## a-Ga-Zn-O (cation ratio Ga:Zn = 2:1), metal with the most spin at an O vacancy (charge +1)
LAK on r2SCAN geometries results
remark: not checked against measurements; a learned potential made the glass; the isotropic part lacks core polarization; such forms are almost never the stable ones; some sites may ionize in a larger cell
isotropic ⁶⁹Ga hyperfine coupling (mean over 23 sites where that is Ga): 2019 MHz
isotropic ⁶⁹Ga hyperfine coupling (lowest of 23 sites where that is Ga): 959 MHz
isotropic ⁶⁹Ga hyperfine coupling (highest of 23 sites where that is Ga): 3433 MHz
scatter (1σ) of the isotropic ⁶⁹Ga hyperfine coupling (over 23 sites where that is Ga): 808 MHz
isotropic ⁶⁹Ga hyperfine coupling (mean over the 20 sites where it's bonded to 3 O): 2122 MHz
isotropic ⁶⁹Ga hyperfine coupling (mean over the 3 sites where it's bonded to 4 O): 1335 MHz

## a-InGaZnO (In:Ga:Zn = 1:4:1), Ga atom (neighbours O at 1.81, 1.83 and 1.88 Å; nearest metal Zn at 2.88 Å; 1.75 Å from the defect) with the most spin in its sphere at an O vacancy holding one H (charge 0; as H on metal; the missing O was bonded to 1 In, 1 Ga and 1 Zn; nearest metals Ga at 1.7 Å, In at 1.8 Å, Zn at 2.1 Å, Ga at 3.5 Å and Zn at 3.6 Å)
HSE06 on r2SCAN geometries results
remark: not checked against measurements; a learned potential made the glass; it may ionize in a larger cell; this method's Ga and In couplings were 30 to 70% too small in two measured radicals; the isotropic part lacks core polarization; this form is never the stable one in HSE06
⁶⁹Ga isotropic hyperfine coupling constant: 1143 MHz
principal value of A(⁶⁹Ga) with the smallest magnitude: 1091 MHz
intermediate-magnitude principal value of the ⁶⁹Ga hyperfine tensor: 1092 MHz
⁶⁹Ga hyperfine coupling A_zz (largest-magnitude principal value): 1245 MHz

## Ga2O3 in the amorphous phase, Ga atom (neighbours O at 1.92, 1.93, 1.94, 1.96 and 2.01 Å; nearest metal Ga at 2.92 Å; 5.17 Å from the defect) at an O vacancy (charge +1; the missing O was bonded to 3 Ga; nearest metals Ga at 1.9 Å, Ga at 2.4 Å, Ga at 3.0 Å, Ga at 3.2 Å and Ga at 3.7 Å)
r2SCAN results
remark: not checked against measurements; a learned potential made the glass; this method's Ga and In couplings were 30 to 70% too small in two measured radicals; the isotropic part lacks core polarization; this form is never the stable one in HSE06
⁶⁹Ga isotropic hyperfine coupling constant: 88.2 MHz
principal value of A(⁶⁹Ga) with the smallest magnitude: 85.4 MHz
intermediate-magnitude principal value of the ⁶⁹Ga hyperfine tensor: 86.0 MHz
⁶⁹Ga hyperfine coupling A_zz (largest-magnitude principal value): 93.4 MHz

## amorphous InGaZnO4 generated with a cooling rate of 3 K/ps, Ga atom (neighbours O at 1.83, 1.84 and 1.88 Å; nearest metal Zn at 2.97 Å; 1.6 Å from the defect) with the most spin in its sphere at an O vacancy (charge +1; the missing O was bonded to 2 Ga and 1 Zn; nearest metals Ga at 1.6 Å, Zn at 1.7 Å, Ga at 2.1 Å, Zn at 3.6 Å and Zn at 3.6 Å)
r2SCAN results
remark: not checked against measurements; a learned potential made the glass; this method's Ga and In couplings were 30 to 70% too small in two measured radicals; the isotropic part lacks core polarization; this form is never the stable one in HSE06
⁶⁹Ga isotropic hyperfine coupling constant: 1418 MHz
principal value of A(⁶⁹Ga) with the smallest magnitude: 1349 MHz
intermediate-magnitude principal value of the ⁶⁹Ga hyperfine tensor: 1352 MHz
⁶⁹Ga hyperfine coupling A_zz (largest-magnitude principal value): 1551 MHz

## a-Ga-Zn-O (cation ratio Ga:Zn = 5:1), Ga atom (neighbours O at 1.81, 1.84 and 1.85 Å; H at 1.59 Å; nearest metal Ga at 3.06 Å; 1.59 Å from the defect) at an O vacancy holding one H (charge 0; as H on metal; the missing O was bonded to 3 Ga and 1 Zn; nearest metals Ga at 1.6 Å, Ga at 1.9 Å, Ga at 2.3 Å, Zn at 2.7 Å and Ga at 3.4 Å)
HSE06 on r2SCAN geometries results
remark: not checked against measurements; a learned potential made the glass; this method's Ga and In couplings were 30 to 70% too small in two measured radicals; the isotropic part lacks core polarization; this form is never the stable one in HSE06
⁶⁹Ga isotropic hyperfine coupling constant: 473 MHz
principal value of A(⁶⁹Ga) with the smallest magnitude: 451 MHz
intermediate-magnitude principal value of the ⁶⁹Ga hyperfine tensor: 452 MHz
⁶⁹Ga hyperfine coupling A_zz (largest-magnitude principal value): 516 MHz

## a-Ga-Zn-O (cation ratio Ga:Zn = 1:1), Ga atom (neighbours O at 1.83, 1.83, 1.84 and 1.88 Å; nearest metal Zn at 2.95 Å; 4.49 Å from the defect) at an O vacancy (charge +1; the missing O was bonded to 2 Ga and 1 Zn; nearest metals Zn at 1.5 Å, Ga at 1.8 Å, Ga at 3.0 Å, Ga at 3.1 Å and Ga at 3.3 Å)
LAK on r2SCAN geometries results
remark: not checked against measurements; a learned potential made the glass; the isotropic part lacks core polarization; this form is never the stable one in HSE06
⁶⁹Ga isotropic hyperfine coupling constant: 51.9 MHz
principal value of A(⁶⁹Ga) with the smallest magnitude: 47.7 MHz
intermediate-magnitude principal value of the ⁶⁹Ga hyperfine tensor: 48.6 MHz
⁶⁹Ga hyperfine coupling A_zz (largest-magnitude principal value): 59.3 MHz

## a-InGaZnO (In:Ga:Zn = 1:3:2), Ga atom (neighbours O at 1.83, 1.85 and 1.90 Å; nearest metal Ga at 3.10 Å; 1.89 Å from the defect) with the most spin in its sphere at an O vacancy (charge +1; the missing O was bonded to 3 Ga; nearest metals Ga at 1.9 Å, Ga at 1.9 Å, Ga at 2.1 Å, Ga at 3.5 Å and Ga at 3.6 Å)
LAK on r2SCAN geometries results
remark: not checked against measurements; a learned potential made the glass; the isotropic part lacks core polarization; this form is never the stable one in HSE06
⁶⁹Ga isotropic hyperfine coupling constant: 3053 MHz
principal value of A(⁶⁹Ga) with the smallest magnitude: 2972 MHz
intermediate-magnitude principal value of the ⁶⁹Ga hyperfine tensor: 2973 MHz
⁶⁹Ga hyperfine coupling A_zz (largest-magnitude principal value): 3214 MHz

## amorphous In-Ga oxide (In:Ga = 1:5), Ga atom (neighbours O at 1.78, 1.81 and 1.87 Å; nearest metal Ga at 2.80 Å; 1.93 Å from the defect) at an O vacancy (charge +1; the missing O was bonded to 3 Ga; nearest metals Ga at 1.7 Å, Ga at 1.9 Å, Ga at 2.3 Å, In at 3.5 Å and Ga at 3.7 Å)
HSE06 on r2SCAN geometries results
remark: not checked against measurements; a learned potential made the glass; this method's Ga and In couplings were 30 to 70% too small in two measured radicals; the isotropic part lacks core polarization; this form is never the stable one in HSE06
⁶⁹Ga isotropic hyperfine coupling constant: 586 MHz
principal value of A(⁶⁹Ga) with the smallest magnitude: 533 MHz
intermediate-magnitude principal value of the ⁶⁹Ga hyperfine tensor: 539 MHz
⁶⁹Ga hyperfine coupling A_zz (largest-magnitude principal value): 684 MHz